Calculated properties

1. zinc blende gallium arsenide (F-43m, #216), Cl_{As}, charge +1, spin 1/2, about C3v symmetry, nucleus: As with 4 Ga at 2.45 to 2.46 Å, 8.39 Å from the atom with the most spin, mean of 6 alike: PBEsol on HSE06 geometries (remark: this charge is never the stable one) quadrupole coupling eQVzz/h of ⁷⁵As 7.52 MHz, net spin on the atom (in its Voronoi cell) 0.002 electrons